Simulation summary

PbCdSeTe in P1, neutral Te interstitial, 36-atom cell, from the pure elements / rVV10 / formation enthalpy: 0.69 eV